DFT results

formula	space group	case	theory	result
Cr1 In2 N3	C2/m, no. 12	-	PBEsol+SOC	magnetic moment per atom 0.00 Bohr magnetons per atom
Ge1 Si3 Ta1 W1	P4mm, no. 99	-1.6% isotropic strain within the (100) plane	DFT (PBEsol)	wavenumber of the lowest-lying optical phonon at the Brillouin zone centre (negative if imaginary) 138.3 cm⁻¹